Simulation summary

Crystal; Symmetry; System; Method; Remark; Result
reaction HfCp2(NH)Cl* → Hf(HCl)Cp2N* on Hf/N-terminated HfN(100); -; -; harmonic transition-state theory on optB88-vdW//rev-vdW-DF2; "the same calculation in rev-vdW-DF2 missed its lab check on barriers; the barrier may be far too high, as the path may not begin at the reactant's lowest pose; the path's real top is probably higher; probably too high; only an estimate, as no saddle converged; a reactant or product has no intact minimum"; "log10 of the forward rate constant in s⁻¹ (200 °C) -24.1; log10 of the forward rate constant in s⁻¹ (300 °C) -17.2; log10 of the forward rate constant in s⁻¹ (400 °C) -12.3"
ordered GeSe0.75S0.25; #2; Na_i defect, alloy with an ordered atomic arrangement; hybrid DFT (HSE06); -; distance from the Na atom to its nearest neighbour, S (charge +1) 2.51 Å
the reaction MoF5* → MoF4* + F* on Si-terminated Mo3Si(110) precovered with 5.2 I per nm²; -; 1.35 nm² cell; harmonic transition-state theory on RPBE//rev-vdW-DF2; may be too fast, as any rise to the separated fragments isn't counted; "log10 of the forward rate constant in s⁻¹ (200 °C) 8.7; log10 of the forward rate constant in s⁻¹ (300 °C) 9.5; log10 of the forward rate constant in s⁻¹ (400 °C) 10.0; log10 of the reaction probability per collision from the gas (300 °C, if the layer doesn't block it) -9.7"
P-4m2 phase of GaAlAs2 in which silicon substitutes for 6.25% of the arsenic atoms (1.4×10²¹ dopants per cm³); -; ordered-alloy model without spin-orbit coupling, periodic arrangement of neutral dopant atoms, undoped bulk r2SCAN cell dimensions; DFT (r2SCAN); the same calculation in HSE06 missed its lab check; "rise of the absorption edge (undoped host with as many holes in rigid bands) 0.392 eV; optical effective mass (undoped host with as many holes in rigid bands) 0.510 m_e; unscreened plasma energy (undoped host with as many holes in rigid bands) 1.92 eV"
clean Ta-terminated θ-TaN(0001); -; ordered monolayer of the phosphonic acid C18H39O3P (R-PO(OH)2 → RPO3H* + ½ H2, R = octadecyl), coverage 4.48 molecules nm⁻², 1 per surface cell; rev-vdW-DF2; this kind of calculation missed its lab check; monolayer thickness (from the uncoated surface's top atom to the molecules', not counting H) 20.8 Å
ordered PbZr0.5Ti0.5O3; #160; Pd_Pb defect, at the 3a Wyckoff position with 9 O nearest neighbours, average distance 2.77 Å; DFT (r2SCAN); -; "distance from the Pd atom to its nearest neighbour, O (charge +1) 1.92 Å; displacement of the Pd atom from the lattice site (charge +1) 1.37 Å; distance from the Pd atom to its nearest neighbour, O (charge 0) 2.03 Å; displacement of the Pd atom from the lattice site (charge 0) 1.49 Å; distance from the Pd atom to its nearest neighbour, O (charge -1) 2.18 Å; displacement of the Pd atom from the lattice site (charge -1) 1.43 Å"
clean wurtzite ZnO(10-10) surface; -; reaction Hf(NEtMe)4 → Hf(NEtMe)3* + NEtMe* (dissociative adsorption), 1.34 nm² slab cell; HSE06-D3(BJ)//r2SCAN+rVV10; "r2SCAN+rVV10 missed its lab check on barriers; a higher saddle may lie on the way; a lower path may exist; crowded by its periodic images; other bonds change too; the saddle covers only a later part of the step; the saddle covers only part of the step"; reverse barrier (from an intermediate) 0.50 eV
amorphous In-Ga-Zn oxide (In:Ga:Zn = 4:1:1); -; "O atom (bonded to 2 In, 1 Ga and 1 Zn; to 2 In and 1 Zn without the defect; 2.61 Å from the defect) at interstitial H (charge -1; as H on metal; nearest metals Zn at 1.7 Å, In at 1.8 Å, Ga at 2.8 Å, In at 3.3 Å and In at 3.4 Å)"; LAK on r2SCAN geometries; "such values missed their lab check; a learned potential made the glass; usually not the lowest form at this charge"; quadrupole coupling C_Q of ¹⁷O 1.06 MHz
amorphous oxide with a metal composition of In:Ga:Zn = 3:2:1; -; O atom (bonded to 3 In at 2.04 to 2.12 Å), quenched structure 5, no defects; DFT (r2SCAN); "such values missed their lab check; a learned potential made the glass"; "quadrupole coupling C_Q of ¹⁷O 4.77 MHz; field-gradient asymmetry η 0.65"
α-cristobalite SiO2(101) terminated by 4.9 non-geminal single silanol groups per nm²; -; "reaction O-Sb(NMe2)2* + H2O + H2O → O-Sb(NMe2)(OH)* + HNMe2 + H2O (co-reactant's ligand exchange; following O-H* + Sb(NMe2)3 → O-Sb(NMe2)2* + HNMe2; the grafted Sb is bonded to one O of the surface), 1.63 nm² slab cell"; r2SCAN+rVV10; -; length of the new Sb-O bond in the product 1.96 Å
monoclinic HfO2; P21/c; Nb on Hf's site next to Si on Hf's site, net spin 0 μB at charge +1 and 1 μB at charge 0; HSE06 + one-dimensional multiphonon theory; "other routes probably dominate; such values missed their lab check badly, and real capture can be far faster"; "direct multiphonon capture cross-section at 300 K (electron capture at charge +1) 3.6e-15 cm²; direct multiphonon capture cross-section at 150 K (electron capture at charge +1) 4.8e-15 cm²; direct multiphonon capture cross-section at 450 K (electron capture at charge +1) 4e-15 cm²; direct multiphonon capture coefficient at 300 K (electron capture at charge +1) 3.4e-08 cm³/s; activation energy of the capture cross-section near 300 K (electron capture at charge +1) 0.00 eV"
β-ZrF4(100) carrying one extra ZrF4 formula unit; -; reaction Zr* + F* + HI(g) → ZrI* + HF(g) at the added Zr atom (originally bonded to 6 F), lateral cell area of 1.54 nm²; HSE06-D3(BJ)//r2SCAN+rVV10; not checked against measurements; reaction energy of the ligand's uptake 0.12 eV
amorphous indium gallium oxide with an atomic In:Ga ratio of 1:2; -; "Ga atom (bonded to 4 O; 3.52 Å from the defect) at an O vacancy holding two H (charge 0; as two H on metals; the missing O was bonded to 2 In and 1 Ga; nearest metals Ga at 1.9 Å, Ga at 2.7 Å, In at 2.9 Å, Ga at 3.2 Å and In at 3.3 Å)"; DFT (r2SCAN); "such values missed their lab check; a learned potential made the glass"; "quadrupole coupling C_Q of ⁷¹Ga 15.4 MHz; field-gradient asymmetry η 0.38"
bare (111)-oriented Rh; -; "band of the antisymmetric N-C stretch of CH3 bonded to N (mixed with the rock of CH3 bonded to N; the lower in wavenumber of 2 such; one mode per cell) at the reacting site before the step NMe2* + H* → HNMe2 (earlier: HNMe2 dissociates at a bond to H), lateral cell size 1.0 nm²"; DFT (PBEsol); -; mean length of the stretching bonds 1.460 Å
amorphous In-Zn oxide (In:Zn = 1:5); -; "Zn atom (bonded to 4 O; 3.58 Å from the defect) at an O vacancy (charge +2; the missing O was bonded to 4 Zn; nearest metals Zn at 1.9 Å, Zn at 2.0 Å, Zn at 2.1 Å, Zn at 2.9 Å and Zn at 3.3 Å)"; LAK on r2SCAN geometries; "such values missed their lab check; a learned potential made the glass"; quadrupole coupling C_Q of ⁶⁷Zn -19.1 MHz
O diffusion along the coincidence interface of Cu(111) with Ru(0001); -; matched at 13:12 surface cells, rotated by 16.1°, Ru strained by -2.7% and -2.7%; DFT (PBEsol); "the same calculation in r2SCAN missed its lab check; an idealized interface; metastable, as the host can rebuild around the defect"; "activation energy including any defect formation (along [-101]) 1.05 eV; activation energy including any defect formation (along [1-21]) 1.05 eV; activation energy in the easiest direction minus the bulk's 0.48 eV; activation energy in the easiest direction minus the bulk's, plus the segregation energy -0.43 eV"
initially bare Al(110), then modified (added O: 13.3 per nm²); -; recoil ejection of O from the surface, kick along the outward normal to the O atom, which has 2 O-Al bonds to the surface and is outermost, 0.90 nm² cell at 0 K, one trajectory after a recoil of 10.72 eV; r2SCAN molecular dynamics; -; "greatest force pulling the O back 6.63 eV/Å; rise of the O at the greatest force 0.89 Å; angle of its flight from the normal (as the O comes clear) 17 degrees; kinetic energy of its lateral motion (as the O comes clear) 0.06 eV; kinetic energy of the slab (as the O comes clear) 0.75 eV; largest displacement in the slab (as the O comes clear) 0.42 Å"
hydroxylated (001) face of anatase-phase TiO2 bearing 4.7 terminal OH groups per square nanometer; -; "C atom (bonded to 3 H and N; 2.0 Å above the adsorbate-free surface's top heavy atom; one of 2 alike) of intact adsorbed HfCp(NMe2)3, θ = 0.78 nm⁻²"; r2SCAN on r2SCAN+rVV10 geometries; "the real surface's full reconstruction is left out; at best metastable, as a reacted form is lower"; "Bader charge of C (ground state) 0.41 e; Bader charge of C (with the core hole, counting its charge) -0.73 e; adsorbate's gain of Bader electrons with the core hole (which overstates the charge transfer) 0.08; range of the initial-state C 1s shifts over the like atoms (highest less lowest) 0.25 eV"
amorphous Ta40W35Si25 with one W atom replaced by Pt; -; site average; DFT (r2SCAN); "not checked against measurements; a learned potential made the glass; only 2 sites gave a value"; substitution energy (against bulk Pt and bulk W) -1.18 eV
gaseous CF3CHFCF3; -; name: 1,1,1,2,3,3,3-heptafluoropropane; binary-encounter-Bethe (BEB) theory on G0W0 levels//ωB97X-D3(BJ); not checked against measurements; "total electron-impact ionization cross section at 200 eV 11.7 Å²; total electron-impact ionization cross section at 500 eV 7.86 Å²; total electron-impact ionization cross section at 1000 eV 5.04 Å²"
amorphous oxide with a metal composition of In:Ga:Zn = 3:1:1; -; "O atom (bonded to 3 In; 2.87 Å from the defect) at an O vacancy holding two H (charge 0; as two H on metals; the missing O was bonded to 1 In and 2 Ga; nearest metals Ga at 2.0 Å, Ga at 2.2 Å, In at 2.7 Å, In at 3.4 Å and In at 3.6 Å)"; HSE06 on r2SCAN geometries; "such values missed their lab check; a learned potential made the glass"; quadrupole coupling C_Q of ¹⁷O 3.83 MHz
amorphous oxide with a metal composition of In:Ga:Zn = 3:1:2; -; O atom (neighbours In at 2.04 Å (which has 6 O), In at 2.08 Å (6 O), In at 2.19 Å (6 O)), defect-free, melt-quenched sample 7, broadened by 1 eV, energy scale aligned to the experimental peak of ZnO; r2SCAN with a full core hole; "such values missed their lab check; a learned potential made the glass"; "onset of the O K-edge absorption (where the cross-section reaches 0.25 Mb) 531.53 eV; centroid of the O K-edge absorption (over 528 to 548 eV) 538.23 eV; peak energy of the O K-edge absorption (1st of 2 peaks) 533.5 eV; peak energy of the O K-edge absorption (2nd of 2 peaks) 537.5 eV"
reaction Ir(hfac)(CO)2* → Ir(CO)2* + hfac* on Ir(111) precovered with 5.0 O per nm²; -; 1.61 nm² cell, hfac: hexafluoroacetylacetonate; harmonic transition-state theory on rev-vdW-DF2; "this method missed its lab check on clean surfaces' barriers; the barrier may be far too high, as the path may not begin at the reactant's lowest pose; DFT didn't follow the whole path; may be too fast, as any rise to the separated fragments isn't counted"; "log10 of the forward rate constant in s⁻¹ (200 °C) -2.3; log10 of the forward rate constant in s⁻¹ (300 °C) 0.2; log10 of the forward rate constant in s⁻¹ (400 °C) 2.0; log10 of the reaction probability per collision from the gas (300 °C, if the layer doesn't block it) 0.0"
w-AlN; -; Al_N defect, spin state with total moment 2 μB for defect charge +2 and 3 μB for defect charge +1; HSE06 + one-dimensional multiphonon theory; "other routes probably dominate; such values missed their lab check badly, and real capture can be far faster"; "direct multiphonon capture cross-section at 300 K (electron capture at charge +2) 5.3e-20 cm²; direct multiphonon capture cross-section at 150 K (electron capture at charge +2) 4.3e-20 cm²; direct multiphonon capture cross-section at 450 K (electron capture at charge +2) 1e-19 cm²; direct multiphonon capture coefficient at 300 K (electron capture at charge +2) 1.1e-12 cm³/s; activation energy of the capture cross-section near 300 K (electron capture at charge +2) 0.03 eV"